Simulation summary

Task: estimate the CCSD(T)//ωB97X-D3(BJ) result for the vapor-phase ligand metathesis of MoOCl₄ with AlH(CH₃)₂ giving MoH(O)Cl₃ and Al(CH₃)₂Cl (remark: not checked against measurements).
Answer: reaction enthalpy ΔHr (298 K) -124.5 kJ mol⁻¹